First-principles data

At the PBEsol on HSE06 geometries level, the (La_{Hf} + Cu_{i}) complex in monoclinic hafnium oxide (charge +1, spin 1/2, about C1 symmetry, nucleus: Cu with 4 O at 1.91 to 1.92 Å and 2 Hf at 2.56 Å, part of the defect and with the most spin) (remark: not checked against measurements) shows a nuclear quadrupole coupling constant e²qQ/h of ⁶³Cu of -11.4 MHz.